{"compound": "LiO", "space_group": "C2/m", "method": "r2SCAN meta-GGA", "length of lattice vector a [Å]": 5.617, "b [Å]": 3.475, "c [Å]": 3.874, "crystal density [g/cm^3]": 2.180, "average nearest-neighbor distance [Å]": 1.733, "mean separation ⟨d⟩ between lithium and its 5 closest neighbors [Å]": 1.977, "experiment": "LiO (P63/mmc): density 2.3 g/cm³"}